{"compound": "gas-phase reaction NiO → Ni + O", "method": "a collision-limit estimate on r²SCAN-D4//PBE0-D3(BJ) with Lindemann falloff", "remark": "not checked against measurements; a ground state's spin is unsure", "log10 of an upper bound on the rate constant in s⁻¹ at 300 °C, in 100 Pa of N2": -30.5}
{"compound": "the gas-phase reaction AlF2I → AlFI + F", "method": "a collision-limit estimate on ωB97M-V//PBE0-D3(BJ) with Lindemann falloff", "remark": "not checked against measurements", "log10 of an upper bound on the rate constant in s⁻¹ at 300 °C, in 100 Pa of N2": -43.4}
{"compound": "the gas-phase reaction Al(C2H5)2(CH3O) → Al(C2H5)(CH3O) + C2H5", "method": "a collision-limit estimate on ωB97M(2)//PBE0-D3(BJ) with Lindemann falloff", "remark": "not checked against measurements", "log10 of an upper bound on the rate constant in s⁻¹ at 300 °C, in 100 Pa of N2": -9.5}
{"compound": "gas-phase reaction CHCCHCHCCH → CHCCHCCCH + H", "method": "a collision-limit estimate on r²SCAN-D4//PBE0-D3(BJ) with Lindemann falloff", "remark": "not checked against measurements", "log10 of an upper bound on the rate constant in s⁻¹ at 300 °C, in 100 Pa of N2": -17.9}
{"compound": "the gas-phase reaction SiH2Cl2 → SiHCl2 + H", "method": "a collision-limit estimate on ωB97M-V//PBE0-D3(BJ) with Lindemann falloff", "remark": "not checked against measurements", "log10 of an upper bound on the rate constant in s⁻¹ at 300 °C, in 100 Pa of N2": -20.2}
{"compound": "gas-phase reaction Rh(EtCp)(chd) → Rh(cyclo[CH2CHCHCHCHCH])(EtCp) + H", "system": "chd: 1,3-cyclohexadiene", "method": "a collision-limit estimate on r²SCAN-D4//PBE0-D3(BJ) with Lindemann falloff", "remark": "not checked against measurements", "log10 of an upper bound on the rate constant in s⁻¹ at 300 °C, in 100 Pa of N2": -12.6}
{"compound": "gas-phase reaction Ru(CH2CHCH2)2(cod) → Ru(CH2CHCH2)2 + cod", "system": "cod: 1,5-cyclooctadiene", "method": "a collision-limit estimate on PBE0-D3(BJ) with Lindemann falloff", "remark": "not checked against measurements; a ground state's spin is unsure", "log10 of an upper bound on the rate constant in s⁻¹ at 300 °C, in 100 Pa of N2": 0.6}
{"compound": "gas-phase reaction Al(CH3)2F → Al(CH3)2 + F", "method": "a collision-limit estimate on ωB97M-V//PBE0-D3(BJ) with Lindemann falloff", "remark": "not checked against measurements", "log10 of an upper bound on the rate constant in s⁻¹ at 300 °C, in 100 Pa of N2": -44.8}
{"compound": "gas-phase reaction RhF4 → RhF3 + F", "method": "a collision-limit estimate on PBE0-D3(BJ) with Lindemann falloff", "remark": "not checked against measurements", "log10 of an upper bound on the rate constant in s⁻¹ at 300 °C, in 100 Pa of N2": -9.5}
{"compound": "gas-phase reaction Al(C2H5)2(CH3O) → Al(C2H5)2 + CH3O", "method": "a collision-limit estimate on ωB97M(2)//PBE0-D3(BJ) with Lindemann falloff", "remark": "not checked against measurements", "log10 of an upper bound on the rate constant in s⁻¹ at 300 °C, in 100 Pa of N2": -25.6}
{"compound": "gas-phase reaction SiF2 → SiF + F", "method": "a collision-limit estimate on r²SCAN-D4//PBE0-D3(BJ) with Lindemann falloff", "remark": "not checked against measurements", "log10 of an upper bound on the rate constant in s⁻¹ at 300 °C, in 100 Pa of N2": -47.4}
{"compound": "gas-phase reaction RuH2(PF3)4 → Ru(PF3)4 + H2", "method": "a collision-limit estimate on ωB97M-V//PBE0-D3(BJ) with Lindemann falloff", "remark": "not checked against measurements", "log10 of an upper bound on the rate constant in s⁻¹ at 300 °C, in 100 Pa of N2": 1.4}